Calculated properties

## monoclinic ZrO2, Ge–Ga complex (Ge_Zr–Ga_Zr), charge 0, spin 1/2, about C1 symmetry, nucleus: Zr with 7 O at 2.04 to 2.37 Å, 4.83 Å from the atom with the most spin
DFT-HSE06 results
remark: a lower, rearranged state exists; the isotropic part is numerically unsure by about 3 MHz; the isotropic part lacks core polarization
isotropic ⁹¹Zr hyperfine coupling a: -1.13 MHz

## HfZrO4 (Pc), Y–F complex (Y_Zr–F_O), polar orthorhombic phase, Hf and Zr in alternate (001) planes, charge -1, spin 1/2, on the O site with 1 Hf and 2 Zr at a mean 2.11 Å, about C1 symmetry, nucleus: Zr with 7 O at 2.07 to 2.22 Å, 3.33 Å from the atom with the most spin
PBEsol on HSE06 geometries results
remark: hardly checked against measurements for such a metal; this charge is never the stable one; much of the isotropic part may be the PAW potential's error; the isotropic part is numerically unsure by about 3 MHz; the orbital term is left out, and may be large; the isotropic part lacks core polarization
isotropic ⁹¹Zr hyperfine coupling a: 20.9 MHz